Ni3Pt2Co2 (space group C2/m, No. 12), +2.4% uniaxial deformation along [010]
functional: PBEsol+SOC
net spin moment: 0.9 μ_B/atom

CaSrTe4 (space group P4/nbm, No. 125)
functional: DFT (LDA)
589 nm reflectivity: 43.39 %
index of refraction at 589 nm: 4.251
extinction coefficient k at 589 nm: 1.570
index of refraction at 193 nm: 1.409
extinction coefficient k at 193 nm: 1.974

Al2MnV (space group P4/mmm, No. 123)
functional: DFT-r2SCAN
remark: doubtful
cell volume per atom: 14 A^3/atom

CuAlOTe (space group P4/nmm)
functional: DFT-PBEsol
formation energy per atom: -1.1 eV atom⁻¹

MnCo3Ga2 (space group P-3m1)
functional: BEEF-vdW
remark: doubtful
spin polarisation of the electronic states near the Fermi level: 32.22 %

MnCuSrGe2 (space group I-4m2, No. 119), +1% uniaxial deformation along [001]
functional: HSEsol
calculated band gap: 0.0 eV

AuPt3La4 (space group Pmm2, No. 25)
functional: HSE12s
density of states within about 0.2 eV of the Fermi energy: 0.630 states/eV per atom

AlTiHf (space group P6_3/mmc, No. 194)
functional: MACE-MPA-0 (machine-learned potential)
cell volume per atom: 18 A^3/atom

wolframite NbInO4
functional: DFT-PBEsol
hole effective mass (harmonic mean over directions): 1.943 m₀

Cd2TeSO8 (space group P-4m2, No. 115), 1 GPa
functional: DFT-HSE06
remark: doubtful: the cell may not be fully relaxed
calculated Eg (direct): 4.055 eV

V2Ca3O8 (space group C2/m, No. 12), -2.25% uniaxial deformation along [010]
functional: PET-OMat-S (machine-learned potential)
energy relative to the unstrained structure: 2.316 meV/atom
axial stress under uniaxial loading (tensile positive): -2.401 GPa

In5Ru4Fe (space group P4/mmm, No. 123), 10 GPa
functional: DFT-PBEsol
density of states within about 0.2 eV of the Fermi energy: 1.081 states/eV per atom
spin polarisation of the electronic states near the Fermi level: -26.60 %
maximum local spin moment: 1.938 μ_B